Computed values

| Compound | Space group | Method | Remark | Result |
|---|---|---|---|---|
| RbLiO | Pnma | optB86b-vdW | with a line 70% as strong at 314 cm⁻¹ | frequency of the most intense Raman mode above 50 cm⁻¹ 511 cm-1 |
| Sr2MgTeO6 | C2/m | DFT (r2SCAN) | - | frequency of the most intense Raman mode above 50 cm⁻¹ 781 cm-1; absolute Raman efficiency of the dominant line at wavenumbers greater than 50 cm⁻¹ 202.4 10⁻⁹ per cm and steradian; differential Raman cross-section per unit volume summed over all non-LO lines above 50 cm⁻¹ 322.9 10⁻⁹ per cm and steradian; strongest-peak-to-total Raman area ratio A_peak/A_total 63 %; maximum phonon frequency ω_max at the Gamma point (no NAC) 781 cm-1 |